We ran HSE06 on C substituting for Si near the interface of nitrided SiO2 with 4H-SiC(11-20) (0.9 Å into the 4H-SiC from interface 1, at a site bonded to 1 C + 2 N + 1 O) (remark: one site in one model; one charge is only metastable; this method missed its lab check) and found that its transition level above valence band of amorphous SiO2 (0/-1) is 5.95 eV, its transition level below conduction band of amorphous SiO2 (0/-1) is 1.52 eV, its transition level above valence band of 4H-SiC (-1/-2) is 3.84 eV, its transition level below conduction band of 4H-SiC (-1/-2) is -0.71 eV, its transition level above valence band of amorphous SiO2 (-1/-2) is 6.38 eV and its transition level below conduction band of amorphous SiO2 (-1/-2) is 1.10 eV.

We ran HSE06 on monoclinic (P21/c) Hf0.5Zr0.5O2 with La on 6.25% of the cation sites, Gd on 6.25% of the cation sites and compensating vacancies on 3.12% of the O sites (stress-free, one quasi-random Hf14Zr14La2Gd2O62 cell) (remark: not checked against measurements) and found that its shortest edge of the pseudocubic cell is 5.186 Å, its middle edge of the pseudocubic cell is 5.237 Å and its longest edge of the pseudocubic cell is 5.344 Å.

When the MoSSe/BP bilayer (MoSSe as S-Mo-Se from the bottom, BP uppermost) in AbA Ba stacking (atomic planes listed from the bottom, A/B/C for anions, layers strained to share one in-plane unit cell) is calculated with rev-vdW-DF2 (remark: not checked against measurements; sensitive to the choice of valence shells), the interlayer spacing between the facing atomic planes is 3.525 Å.

When the aqueous cleavage of the Si-O bond of Si(OSiH3)2(O⁻)-OSiH3 (a cluster model of SiO2 in an alkali) by F⁻ (3 additional explicit water molecules, 1 M etchant, associative mechanism) is calculated with PBE0-D3(BJ)/SMD//B3LYP-D4 (remark: this method missed its lab check; a structure keeps a stray imaginary mode; continuum solvation is poor at so high a charge), the Gibbs energy barrier at 25 °C (largest rise from the reactants or any minimum reached first) is 80.6 kJ/mol and the log10 of the Eyring rate per bond in s⁻¹ (25 °C, 1 mol/L of etchant) is -1.3.